Computed values

Ru (elemental ruthenium) (P6<sub>3</sub>/mmc), interstitial O paired with Cl sitting off-centre in the Ru vacancy, 4.22 Å pair in a 96-site cell, first shells of 4 Ru for Cl and 4 Ru for O, 1 host atom common to both by DFT-r2SCAN (remark: not checked against measurements; may include binding to the vacancy beside Cl; the interaction reaches far, so further shells and periodic images may matter) → binding energy of the complex (positive if association is favoured) 0.287 eV